[r2SCAN+rVV10] restructured bare (001) surface of monoclinic HfO2 following exchange of 2.8 oxygen atoms per nm² for 2 Cl apiece, reaction O(surface) + 2 HCl(g) → 2 Cl(surface) + H2O(g), 1.05 nm^2 surface supercell (remark: not checked against measurements; a rebuilt layer, which a real surface needn't reach): mean differential reaction energy over the range from zero to this coverage = -2.00 eV, average ΔE of reaction over the coverage range from 0.9 per nm² to the present coverage = -1.49 eV